According to PET-OMat-S (machine-learned potential), Si4 Ta1 Ti1 (space group P2/c, monoclinic) (-1.5% biaxial strain parallel to (100)) has a strain energy Es of 7.580 meV per atom and a mean in-plane stress (negative in compression) of -5.748 GPa.
According to SevenNet-0 (machine-learned potential), N3 V1 Zr2 (space group Immm, orthorhombic) (uniaxial strain ε = +1% along [100]) has a strain energy Es of 0.799 meV per atom and an axial stress under uniaxial loading (tensile positive) of 2.304 GPa.
At the r2SCAN meta-GGA level, O2 Sr1 (space group C2/c, monoclinic) (applied [010]–[001] shear of +2.25%) shows a strain energy Es of 0.777 meV per atom and a τ of 0.718 GPa.
At the PET-MAD-S 1.6 (machine-learned potential) level, Ni3C (space group P6322) (+1.5% biaxial strain in the (10-10) plane) shows a strain energy Es of 3.673 meV per atom and a mean in-plane stress (negative in compression) of 4.123 GPa.
According to r2SCAN meta-GGA, Ag1 Al1 Cu2 (space group Pm, monoclinic) (uniaxial strain ε = +1.2% along [010]) (remark: doubtful) has a strain energy Es of 0.374 meV per atom.
According to GGA-PBEsol, Ag1 Br6 Cs2 Cu1 (space group I4/mmm, tetragonal) (+1% biaxial strain parallel to (001)) has a strain energy Es of 0.953 meV per atom and a mean in-plane stress (negative in compression) of 0.527 GPa.
According to MACE-MPA-0 (machine-learned potential), Ir3 Ru3 V2 (space group R-3m, rhombohedral) (applied [0001]–[11-20] shear of +3.6%) has a strain energy Es of 9.342 meV per atom and a τ of 5.880 GPa.
At the SevenNet-0 (machine-learned potential) level, C1 Sn1 (space group P63mc, hexagonal) (uniaxial strain ε = -1.6% along [11-20]) shows a strain energy Es of 2.669 meV per atom and an axial stress under uniaxial loading (tensile positive) of -3.252 GPa.
According to PET-OMAD-S (machine-learned potential), As1 Ga4 In3 P6 (space group R3m, rhombohedral) (+2% biaxial strain parallel to (0001)) has a strain energy Es of 7.806 meV per atom and a mean in-plane stress (negative in compression) of 2.701 GPa.
At the MACE-MPA-0 (machine-learned potential) level, As1 In4 P1 Sb2 (space group I-4, tetragonal) (applied [001]–[110] shear of +2.25%) shows a strain energy Es of 1.342 meV per atom and a τ of 0.602 GPa.
At the GGA-PBEsol level, Ge7 Si3 (space group I-4m2, tetragonal) (uniaxial strain ε = +2.4% along [100]) shows a strain energy Es of 4.952 meV per atom and an axial stress under uniaxial loading (tensile positive) of 3.046 GPa.
At the EAM (force field) level, Au4 Ti1 (space group Pnma, orthorhombic) (-0.75% biaxial strain parallel to (001)) shows a strain energy Es of 0.856 meV per atom and a mean in-plane stress (negative in compression) of -1.022 GPa.
At the MACE-MPA-0 (machine-learned potential) level, Si1 Zr2 (space group I4/mcm, tetragonal) (uniaxial ε_[001] = +1.5%, ε⊥ = 0) shows a strain energy Es of 2.721 meV per atom and an axial stress under uniaxial loading (tensile positive) of 2.957 GPa.
At the PET-OMat-S (machine-learned potential) level, Fe2 Si2 Th1 (space group I4/mmm, tetragonal) (uniaxial strain ε = -1.2% along [100]) shows a strain energy Es of 1.469 meV per atom and an axial stress under uniaxial loading (tensile positive) of -2.408 GPa.
According to MACE-MPA-0 (machine-learned potential), Ga1 Ge3 Mn4 (space group R3, rhombohedral) (+3.6% biaxial strain parallel to (10-10)) has a strain energy Es of 21.84 meV per atom and a mean in-plane stress (negative in compression) of 6.603 GPa.
According to EAM (force field), Ta1 Ti5 (space group P-62m, hexagonal) (uniaxial strain ε = +2.4% along [0001]) has a strain energy Es of 5.227 meV per atom and an axial stress under uniaxial loading (tensile positive) of 3.944 GPa.
According to MACE-MPA-0 (machine-learned potential), B2 S4 Sr1 (space group R-3, rhombohedral) (+3% biaxial strain parallel to (0001)) has a strain energy Es of 11.20 meV per atom and a mean in-plane stress (negative in compression) of 2.445 GPa.
According to r2SCAN+rVV10, CuAu-ordered Ga2PAs (space group P-4m2, tetragonal) (-1% biaxial strain parallel to (001)) has a strain energy Es of 2.103 meV per atom and a mean in-plane stress (negative in compression) of -1.450 GPa.
At the BEEF-vdW level, Ag1 Cu1 Hg1 Sn1 Te4 (space group I-4, tetragonal) (+2.25% biaxial (001) strain at constant perpendicular cell length) shows a strain energy Es of 7.950 meV per atom and a mean in-plane stress (negative in compression) of 1.604 GPa.
According to r2SCAN meta-GGA, O3 Sr1 Zr1 (space group Cmcm, orthorhombic) (applied [100]–[001] shear of +3.6%) has a strain energy Es of 4.968 meV per atom and a τ of 3.147 GPa.
At the MACE-MPA-0 (machine-learned potential) level, α-B (uniaxial strain ε = -1.6% along [11-20]) shows a strain energy Es of 1.549 meV per atom and an axial stress under uniaxial loading (tensile positive) of -4.398 GPa.
At the GGA-PBEsol level, Pb1 Se5 Sn4 (space group C2/m, monoclinic) (+2.4% biaxial (001) strain at constant perpendicular cell length) shows a strain energy Es of 12.27 meV per atom and a mean in-plane stress (negative in compression) of 2.925 GPa.
At the WC level, B2 IrAl (space group Pm-3m) (+1.5% uniaxial strain along [001]) shows a strain energy Es of 1.775 meV per atom and an axial stress under uniaxial loading (tensile positive) of 1.551 GPa.
At the r2SCAN meta-GGA level, In3 Ru1 (space group P42/mnm, tetragonal) (+2% biaxial strain parallel to (110)) shows a strain energy Es of 9.371 meV per atom and a mean in-plane stress (negative in compression) of 3.299 GPa.